First-principles data

Si$_{0.5}$Ge$_{0.5}$(100)-(2×1) with one H per dimer atom and 6.5 Cl per nm² substituted for H, recoil ejection of SiCl from the surface, kick along the outward normal to the group SiCl as a whole, which has 3 Si-Ge bonds to the surface and whose Si lies 2.03 Å below the highest atom, 1.22 nm² cell at 0 K, one trajectory after a recoil of 7.543 eV by r2SCAN molecular dynamics → highest force resisting detachment of SiCl from the surface 4.25 eV/Å, SiCl rise at max. force 1.07 angstrom, polar ejection angle θ of SiCl at the moment of escape 20 deg, translational kinetic energy of SiCl parallel to the surface at the moment of escape 0.09 eV, rotational and vibrational kinetic energy of SiCl on leaving the surface 0.13 eV, E$_{kin}$ of the slab at the instant the ejected SiCl clears the surface 0.59 eV